crystal, symmetry, method, calculated E_gap [eV]
CaGa₁₅Sb₁₅Te, "R3m, #160", DFT-HSE06, 0.72
Li₄Mg₂Mn₂Sc₃AlO₁₂, "P2, #3", r2SCAN+U, 2.77
Sr16HgZr7O32, P-1, r2SCAN0, 1.94
Co8OsO4(SO4)7, Pm, DFT-HSE06, 2.73